1. LaSc2F3At6 in Cm: BEEF-vdW electron effective mass m* 1.16 m_e